Calculated properties

(2 0 3) tetragonal Ti<sub>4</sub>MnRu<sub>3</sub> surface (space group P4/mmm) by DFT (r2SCAN) => surface energy γ 2.79 J/m2